Computed values

With r²SCAN+rVV10, we obtain for tricarbonyl(trimethylenemethane)ruthenium adsorbed on a full inhibitor layer of 1,3-dimethylimidazol-2-ylidene (bound by IMe → C5H7N2* + ½ H2; 3.8 per nm²), less one molecule per cell, on clean ruthenium (0001) surface (A = 1.57 nm² per cell) (remark: the adsorbed precursor has a lower state, perhaps behind a barrier) a d_min(H_molecule–H_inhibitor) of 2.09 Å, a precursor Ru height above the top non-hydrogen atom of the undisturbed layer of 1.5 Å and a Bader charge of the adsorbate of -0.07 e. With r²SCAN+rVV10, we obtain for bis(cyclopentadienyl)dimethylhafnium adsorbed on a full inhibitor layer of (dimethylamino)trimethylsilane (bound by SiMe3(NMe2) → SiC5H14N* + ½ H2; 2.0 per nm²) on clean tungsten (110) surface (A = 1.48 nm² per cell) a d_min(H_molecule–H_inhibitor) of 2.20 Å, a precursor Hf height above the top non-hydrogen atom of the undisturbed layer of 2.6 Å and a Bader charge of the adsorbate of -0.01 e.